Computed values

Task: estimate the harmonic transition-state theory on optB88-vdW//rev-vdW-DF2 result for N2H4(ads) → NH2NH(ads) + H(ads) on Mo(321) at a CH2CHCH2 precoverage of 2.7 nm⁻² (lateral cell area: 1.11 nm²) (remark: the same calculation in rev-vdW-DF2 missed its lab check on clean surfaces' barriers; the layer rearranges into a higher form than its reference, and a lower one may exist).
Answer: log10(k1/s⁻¹), forward step, T = 200 °C 10.1, log10(k1/s⁻¹), forward step, T = 300 °C 10.5 and log10(k1/s⁻¹), forward step, T = 400 °C 10.8

Q: What does r2SCAN+rVV10 give for antipolar orthorhombic (Pbca) ZrO2 with Ca on 3.12% of the cation sites and Nb on 6.25% of the cation sites (stress-free, one quasi-random Zr29Nb2CaO64 cell)?
A: The mean net Bader charge of Nb is 2.88 e, the mean net Bader charge of Zr is 2.69 e, the mean net Bader charge of Ca is 1.58 e and the mean net Bader charge of O is -1.33 e.

Q: What does B3LYP-D4/C-PCM give for the aqueous cleavage of the Si-N bond of Si(SiH3)3-NHSiH3 (a cluster model of silicon-rich nitride) by water (helped by H3PO4) (extra explicit H2O: 3, etchant: 1 mol/L, pathway: direct, no adduct) (remark: this method missed its lab check; ωB97M-V's Si-N barriers are far below those from measured etch rates)?
A: The Gibbs free energy at 25 °C of the upper point relative to the lower point (points taken from the ωB97M-V barrier) is 53.9 kJ mol⁻¹.

Q: What does HSE06 give for N interstitial defect near the interface between SiO2 and the underlying Si3N4 (1.1 Å into the amorphous SiO2 from interface 2, bonded to 1 N + 1 Si at charge +1, bonded to 3 Si at charge -3, Fermi level at the VBM of amorphous Si3N4, against N2 molecules) (remark: one site in one model; includes a wider rearrangement of the stack; the defect moves or rebonds away from this site; not converged with the cell's size; an unsure charge correction; not checked against measurements)?
A: The E_form(q = -3) is 9.55 eV.